Compound & Symmetry & System & Functional & Length of the most stretched Co–Co bond at 0% tensile strain [Å] & Length of the most stretched Co–Co bond at 1.2% tensile strain [Å] & Length of the most stretched Co–Co bond at 3% tensile strain [Å] & Length of the most stretched Co–Co bond at 6% tensile strain [Å] & Length of the most stretched Co–Co bond at 9% tensile strain [Å] \\
\hline
Co & P6$_3$/mmc & under uniaxial strain perpendicular to (11$\bar{2}$0), in-plane lattice parameters fixed & PBEsol & 2.457 & 2.487 & 2.531 & 2.605 & 2.678 \\